Simulation summary

At the r2SCAN+rVV10 level, the reaction O-H* + Ru(EtCp)2 → O-Ru(EtCp)* + EtCpH (Ru(EtCp)2 = bis(ethylcyclopentadienyl)ruthenium) at a full inhibitor layer of butanoic acid (bound by nPrCOOH + OH* → C4H7O2* + H2O; 3.4 per nm²), less one molecule per cell, on amorphous SiO₂ surface with an OH density of 4.1 nm⁻² (surface cell area 1.45 nm²) (remark: an unconfirmed saddle; one patch of a glass that a learned potential made; the slab has a lower form) shows a H–C distance between the reacting atoms in the transition state of 1.36 Å, a Ru–O distance between the reacting atoms in the transition state of 2.20 Å, an O–H distance between the reacting atoms in the transition state of 1.24 Å, a shortest reacting Ru–C distance at the TS (of 5) of 2.20 Å and a reacting Ru-C distance at the transition state, longest of 5 of 3.03 Å.
At the B2GP-PLYP-D3(BJ)//ωB97X-D3(BJ) level, the gas-phase dissociative ionization e⁻ + GeF4(SMe2) → GeF4 + Me2S⁺ + 2 e⁻ (remark: not checked against measurements) shows a thermochemical threshold at 0 K of 8.98 eV.
At the r2SCAN on r2SCAN+rVV10 geometries level, a surface O atom (bonded to 3 Hf, and to Hf of the adsorbate; 1.2 Å below the adsorbate-free surface's top heavy atom) beside reacted HfCl4 (split into Cl3Hf (on Hf and O) and Cl (on Hf)) on hydroxylated (1̄11) surface of monoclinic HfO₂ with 2.3 terminal and 2.3 bridging OH groups per nm² (0.76 nm⁻² coverage) (remark: other products may be lower) shows a Bader atomic charge q(O) in the electronic ground state of -1.36 e and an O Bader charge (core-hole state, incl. hole charge) of -0.84 e.
At the ωB97M-V//ωB97X-D3(BJ) level, the gas-phase dissociative electron attachment e⁻ + IrClBr → IrCl⁻ + Br (remark: not checked against measurements; a ground state's spin is unsure) shows a thermochemical threshold at 0 K of 1.56 eV.